Computed values

Co₈MnAl₃Ga₄ in Pm-3m; hybrid DFT (HSE06) (remark: doubtful: it includes the strain energy of another functional's geometry); Co₂MnGa–Co₂AlGa mixing energy (Fm-3m endmembers as reference) -26.62 meV per atom